According to r²SCAN, V_Ga + 3 H near the Al2O3/GaN(0001) interface (distance from interface 1 0.8 Å, within GaN, (0001) Ga-face in contact with Al2O3) (remark: one site in one model; not checked against measurements) has a passivation reaction energy (negative if exothermic) exchanging atoms with H2 molecules (Fermi level at mid-gap of GaN) of -6.45 eV.

At the r²SCAN level, C on Si's site with added H near the interface of SiO2 on 4H-SiC(11-20) (0.9 Å into the 4H-SiC from interface 1) (remark: one site in one model; not checked against measurements) shows a passivation reaction energy (negative if exothermic) exchanging atoms with H2 molecules (Fermi level at mid-gap of 4H-SiC) of -0.25 eV.